Simulation summary

ZrAl3MgN5 in R3m / a fit to the RPA's screening (on r2SCAN's bands) / inverse range of the dielectric screening: 1.39 Å⁻¹
V2AlN3 in R-3m / r²SCAN / E_f: -1.3 eV atom⁻¹
SnAl2Te in I-42d / Boltzmann equation in r2SCAN+rVV10 / relative coherence contribution to the lattice thermal conductivity at room temperature (BTE, r2SCAN): 0.84 % / lattice thermal conductivity anisotropy ratio κ_max/κ_min at room temperature (BTE, r2SCAN): 1.16 / lowest principal lattice thermal conductivity at room temperature from the phonon Boltzmann equation with r2SCAN force constants: 16.67 W/m-K / average phonon linewidth-to-frequency ratio at room temperature from the Boltzmann transport equation with r2SCAN: 0.69 % / mean phonon thermal conductivity κph at room temperature calculated using r2SCAN with van der Waals corrections: 18.4 W/m-K
Fr2CsH3 in P-3m1 / r²SCAN / calculated band-gap energy: 2.4 eV